Computed values

Q: What does LAK give for gamma-CuBe (remark: not checked against measurements)?
A: The product ρλ of resistivity and mean free path (constant mean free path) is 6.35 ×10⁻¹⁶ Ω m².

Q: What does HSE06 on r2SCAN geometries give for an O atom (bonded to 1 In and 3 Zn; 2.64 Å from the defect) at an O vacancy holding one H (charge -1; as H on metal; the missing O was bonded to 1 In and 3 Zn; nearest metals Zn at 2.0 Å, Zn at 2.1 Å, Zn at 2.4 Å, In at 2.5 Å and Zn at 3.1 Å) in amorphous In-Zn oxide (In:Zn = 1:3) (remark: such values missed their lab check; a learned potential made the glass; it may ionize in a larger cell; metals trap two of the electrons, and in HSE06 such forms are almost never as stable as charge +1; includes a lasting rearrangement of the glass)?
A: The quadrupole coupling C_Q of ¹⁷O is 5.00 MHz.

Q: What does RPBE on r2SCAN geometries give for amorphous Ru₅₀Ta₅₀ with one added Al atom (relaxed from the largest voids, mean over sites) (remark: not checked against measurements; a learned potential made the glass)?
A: The solution energy (against bulk Al) is -0.36 eV and the solution energy at the easiest hop's saddle (against bulk Al) is 0.88 eV.

Task: estimate the ωB97M-V//ωB97X-D3(BJ) result for gaseous BF3(NH3) (name: amminetrifluoroboron) (remark: not checked against measurements).
Answer: adiabatic ionization energy (the cation is in loosely held pieces) 10.63 eV

Q: What does B2GP-PLYP-D3(BJ)//ωB97X-D3(BJ) give for NH₂⁻ formation from WO₂(NH₂)₂ by gas-phase DEA with loss of neutral WO₂(NH₂) (remark: not checked against measurements)?
A: The thermochemical threshold energy at 0 K is 3.74 eV.

Q: What does HSE give for polar orthorhombic (Pca21) ZrO₂ with Ba on 6.25% of the cation sites and compensating vacancies on 3.12% of the O sites (stress-free, one quasi-random Zr30Ba2O62 cell) (remark: not checked against measurements)?
A: The Hill bulk modulus is 170 GPa and the Hill shear modulus is 88 GPa.

Task: estimate the LAK ΔSCF on r2SCAN geometries result for an O atom (neighbours In at 2.10 Å (which has 5 O), In at 2.18 Å (6 O), In at 2.25 Å (5 O), In at 2.32 Å (5 O); 1.45 Å from the defect) at an O vacancy holding one H (charge -1; as H on metal; the missing O was bonded to 3 In and 1 Zn; nearest metals Zn at 1.7 Å, In at 2.1 Å, In at 2.4 Å, In at 2.5 Å and In at 3.5 Å) in amorphous In-Ga-Zn-O (In:Ga:Zn = 3:1:2) (remark: not checked against measurements; a learned potential made the glass; it may ionize in a larger cell; metals trap two of the electrons, and in HSE06 such forms are almost never as stable as charge +1; without the cell's charged background, about 0.2 eV higher per unit of positive charge).
Answer: core-level O 1s binding-energy shift (relative to its element's mean in the defect-free film) -0.54 eV

Task: estimate the r2SCAN+rVV10 result for the reaction O-SiH2(NHtBu)* + H2O + H2O → O-SiH2(OH)* + tBuNH2 + H2O (co-reactant's ligand exchange; following O-H* + SiH2(NHtBu)2 → O-SiH2(NHtBu)* + tBuNH2; the grafted Si is bonded to one O of the surface) on hydroxylated α-cristobalite SiO₂(101) with 4.9 single silanols per nm² (1.63 nm² cell).
Answer: length of the new Si-O bond in the product 1.64 Å

Q: What does RPBE give for BH3 adsorbed on bare Mo(110) (coverage 0.89 per nm², intact) (remark: the same calculation in r2SCAN+rVV10 missed its lab check; counts from the monomer, though the vapour can be largely dimers)?
A: The adsorption energy (negative if bound) is -2.48 eV.

Q: What does GGA-PBEsol give for the band of the Ge-P stretch of PH2 bonded to Ge (mixed with the motion of the slab's own bonds; one mode per cell) at the reacting site after the step PH3(g) → PH2* + H* (at two bonded surface atoms (bare Ge and bare Ge)) on otherwise hydrogen-terminated Ge(110) surface (1.4 nm² cell) (remark: the product may have lower forms)?
A: The harmonic wavenumber is 331 cm-1.

Task: estimate the r2SCAN+rVV10 result for the reaction N-H* + Hf(NMe2)4 → N-Hf(NMe2)3* + HNMe2 (Hf(NMe2)4 = tetrakis(dimethylamido)hafnium) at a full inhibitor layer of 1,2,4-triazole (bound by triazole + NH2* → C2H2N3* + NH3; 3.4 per nm²), less one molecule per cell, on amorphous Si3N4 with 4.3 NH2 and 4.3 NH per nm² (1.16 nm² cell) (remark: not checked against measurements; its edge-sharing tetrahedra may be unusually reactive; one patch of a glass that a learned potential made; the slab has a lower form).
Answer: transition-state energy (relative to the separated reactants) -0.14 eV, activation barrier (from the adsorbed state) 1.22 eV, shift of the transition-state energy by the inhibitor (inhibited less uninhibited surface, each at its best site) 0.77 eV, reaction energy (from the separated reactants to the adsorbed products) -0.30 eV and reaction energy (from the separated reactants to the separated products) -0.40 eV

Task: estimate the RPBE ΔSCF on r2SCAN+rVV10 geometries result for a surface Ru atom (bonded to 9 Ru, and to C and Ga of the adsorbate; 0.1 Å above the adsorbate-free surface's top heavy atom; one of 3 alike) beside intact adsorbed GaMe3 on clean Ru(0001) surface (coverage 0.99 per nm²) (remark: its lab check passed, but had no case like this; at best metastable, as a reacted form is lower).
Answer: core-level Ru 3d5/2 binding energy (from the Fermi level, calibrated to one measured line) 279.71 eV and core-level Ru 3d5/2 binding-energy shift (relative to the substrate's own line) -0.28 eV